Computed values

HSE06 ΔSCF on r²SCAN+rVV10 geometries run on pristine (1̄11) facet of m-HfO₂, F atom (bonded to Hf of the surface) of reacted CF2 (split into CF (on Hf and O) and F (on Hf)), areal coverage of 0.76 per square nanometer (remark: its lab check passed, but had no case like this; other products may be lower) finished: F 1s core-level binding energy (CLBE, from the surface's pre-adsorption vacuum level, aligned to one measured peak) = 688.86 eV
G0W0@ωB97X-D3(BJ)//ωB97X-D3(BJ) run on gaseous Ta(NtBu)(NEtMe), name: (tert-butylimido)(ethylmethylamido)tantalum (remark: not checked against measurements) finished: electron binding energy of occupied level 19, numbered downward from the highest with degenerate levels taken together = 22.1 eV, electron binding energy of occupied level 20, numbered downward from the highest with degenerate levels taken together = 22.4 eV, electron binding energy of occupied level 21, numbered downward from the highest with degenerate levels taken together = 24.2 eV, electron binding energy of occupied level 22, numbered downward from the highest with degenerate levels taken together = 26.3 eV, electron binding energy of occupied level 23, numbered downward from the highest with degenerate levels taken together = 27.7 eV
transition-state theory on r²SCAN+rVV10 run on anatase TiO₂(001) hydroxylated to 4.7 terminal OH per nm², etch step *Ti + *OH + HCl(g) → *Ti-Cl + H2O(g) (HCl turning OH into H2O), 1.28 nm² surface cell (remark: not checked against measurements; the products lie above the transition state) finished: log10 of the reaction rate per free site (s⁻¹) from the gas at 1 Torr and 25 °C = 2.5, log10 of the reaction rate per free site (s⁻¹) from the gas at 1 Torr and 250 °C = 2.1, log10 of the reaction rate per free site (s⁻¹) from the gas at 1 Torr and 600 °C = 2.0, log10 k (k in s⁻¹) at 25 °C, starting from the adsorbed state = 4.2, log10 k (k in s⁻¹) at 250 °C, starting from the adsorbed state = 7.4, log10 k (k in s⁻¹) at 600 °C, starting from the adsorbed state = 9.1
DFT (r2SCAN) run on NaCl (table salt) (Fm3̄m, #225), under uniaxial tension along [110], all other stress components relaxed (remark: past the first instability in r2SCAN) finished: lateral strain in the [001] direction at 22.5% elongation = -3.7 %, lateral strain in the [001] direction at 25% elongation = -4.1 %, lateral strain in the [001] direction at 25.6% elongation = -4.2 %, lateral strain in the [001] direction at 26.2% elongation = -4.3 %, lateral strain in the [001] direction at 27.5% elongation = -4.5 %, lateral strain in the [001] direction at 28.1% elongation = -4.6 %